PBEsol predicts that BaCuAs (P63/mmc) has a density of electronic states g(E) within roughly 0.4 eV on either side of the Fermi level of 0.201 states/eV per atom.
PBEsol gives In1 Mg2 Pt3 (P4/mmm, tetragonal) a Γ-point frequency of the computational cell's topmost phonon branch of 343.4 cm^-1.
SCAN predicts that YCu3AsP (P3m1) (1 + 1 superlattice) has a density of electronic states g(E) within roughly 0.4 eV on either side of the Fermi level of 0.091 states/eV per atom.
SevenNet-0 (machine-learned potential) predicts that ordered Ba0.5Sr0.5O4 (P2/m, monoclinic) (superlattice with a 1 + 1 repeat) (remark: doubtful: it relaxed to a cell whose proportions differ from the given one's by over 8%) has a mean atomic volume of 18.6 Å^3/atom.